First-principles data

crystal & space group & theory & electronic DOS in a window of about ±0.4 eV centered on the Fermi energy [states/eV per atom] \\
\hline
Y₅ScNi₂Zn₄ & C2/m, monoclinic & DFT-PBEsol & 0.707 \\
Tl₂SbBi & P4̄m2, tetragonal & SCAN+rVV10 & 0.205 \\